DFT results

Task: estimate the r2SCAN meta-GGA result for an O_i-C_Ge pair in diamond-cubic Ge (0 charge state, lattice parameters fixed at experimental values) (remark: such values missed their lab check; one k-point can split like atoms by about 0.3 eV).
Answer: initial-state Ge 2p BE shift vs. pristine bulk (one atom, 1.3 Å from defect center) 0.10 eV, initial-state Ge 2p core-level shift (CLS) in binding energy vs. pristine bulk, mean over 2 atoms 2.4 Å from the defect centre 0.47 eV, initial-state Ge 2p BE shift vs. pristine bulk (one atom, 3.2 Å from defect center) -0.17 eV, initial-state Ge 2p BE shift vs. pristine bulk (one atom, 3.3 Å from defect center) 0.26 eV, initial-state Ge 2p BE shift vs. pristine bulk (one atom at 3.4 Å from the defect center, lower-valued of 2 distinct environments there) -0.03 eV and initial-state Ge 2p core-level binding energy shift relative to the pristine crystal for an atom 3.4 Å from the defect center (higher value of 2 inequivalent site types at that distance) 0.09 eV

Task: estimate the r2SCAN meta-GGA result for Zn_Si in zinc-blende Si0.5Ge0.5 (space group F-43m, #216) (ordered alloy, q = -2) (remark: such values missed their lab check; one k-point can split like atoms by about 0.3 eV).
Answer: initial-state Ge 2p core-level shift (CLS) in binding energy vs. pristine bulk, mean over 4 atoms 2.4 Å from the defect centre -1.19 eV